Calculated properties

Al3Sc (space group Pm-3m), 0.2 at.% excess Sc by PBEsol + dilute-defect thermodynamics (remark: the same calculation in r2SCAN missed its lab check on diffusion in compounds) => effective diffusion activation energy at 300 °C, Al-site vacancy mechanism, E_f + Em 1.85 eV, Q_eff (300 °C, Al antisite-vacancy pair, formation + migration) 9.17 eV, Q_eff (300 °C, Sc antisite-vacancy pair, formation + migration) 1.88 eV, effective activation energy for diffusion via the Sc interstitial at 300 °C (formation + migration) 3.82 eV
ZrAl (space group Cmcm), 0.2 at.% excess Zr by PBEsol + dilute-defect thermodynamics (remark: the same calculation in r2SCAN missed its lab check on diffusion in compounds) => effective diffusion activation energy, Al vacancy mechanism, c direction, 300 °C, including vacancy formation and migration 2.56 eV, effective diffusion activation energy, Zr vacancy mechanism, c direction, 300 °C, including vacancy formation and migration 4.99 eV, apparent c-axis diffusion activation energy at 300 °C, Al antisite–vacancy complex mechanism, formation plus migration 7.03 eV, apparent c-axis diffusion activation energy at 300 °C, Zr antisite–vacancy complex mechanism, formation plus migration 2.07 eV, c-axis effective activation energy for diffusion mediated by Al interstitials at 300 °C, E_f + Em 4.30 eV, c-axis effective activation energy for diffusion mediated by Zr interstitials at 300 °C, E_f + Em 3.53 eV
CuAl2 (space group I4/mcm), 0.2 at.% excess Al by RPBE + dilute-defect thermodynamics (remark: the same calculation in r2SCAN missed its lab check on diffusion in compounds) => effective diffusion activation energy, Al vacancy mechanism, c direction, 300 °C, including vacancy formation and migration 1.87 eV, effective diffusion activation energy, Cu vacancy mechanism, c direction, 300 °C, including vacancy formation and migration 1.08 eV, apparent c-axis diffusion activation energy at 300 °C, Al antisite–vacancy complex mechanism, formation plus migration 1.09 eV, Q_eff for c-axis diffusion via divacancies at 300 °C, E_f + Em 2.13 eV, c-axis effective activation energy for diffusion mediated by Al interstitials at 300 °C, E_f + Em 2.01 eV, c-axis effective activation energy for diffusion mediated by Cu interstitials at 300 °C, E_f + Em 1.98 eV
Ni2Al3 (space group #164), Al excess of 0.2 at.% by RPBE + dilute-defect thermodynamics (remark: the same calculation in r2SCAN missed its lab check on diffusion in compounds) => Q_eff(V_Al, ⟂ c, 300 °C) = E_f + Em 3.42 eV, Q_eff(V_Ni, ⟂ c, 300 °C) = E_f + Em 2.61 eV, Q_eff (E_f + Em) for diffusion via Ni interstitials, ⊥ c, 300 °C 3.13 eV
Al5Mo (space group #167), Al excess of 0.2 at.% by PBEsol + dilute-defect thermodynamics (remark: the same calculation in r2SCAN missed its lab check on diffusion in compounds) => effective diffusion activation energy, Al vacancy mechanism, c direction, 300 °C, including vacancy formation and migration 1.69 eV, apparent c-axis diffusion activation energy at 300 °C, Al antisite–vacancy complex mechanism, formation plus migration 4.64 eV, apparent c-axis diffusion activation energy at 300 °C, Mo antisite–vacancy complex mechanism, formation plus migration 6.28 eV
Pd2Al3 (space group #164), Pd excess of 0.2 at.% by r²SCAN + dilute-defect thermodynamics (remark: this method missed its lab check on diffusion in compounds) => effective diffusion activation energy, Al vacancy mechanism, c direction, 300 °C, including vacancy formation and migration 2.76 eV, c-axis effective activation energy for diffusion mediated by Al interstitials at 300 °C, E_f + Em 1.60 eV
Re2Al (space group I4/mmm), 0.2 at.% excess Al by PBEsol + dilute-defect thermodynamics (remark: the same calculation in r2SCAN missed its lab check on diffusion in compounds) => Q_eff(V_Al, ⟂ c, 300 °C) = E_f + Em 7.06 eV, Ea = E_f + Em for diffusion in the ab plane mediated by Al antisite-vacancy pairs at 300 °C, effective value 3.65 eV, Ea = E_f + Em for diffusion in the ab plane mediated by Re antisite-vacancy pairs at 300 °C, effective value 9.82 eV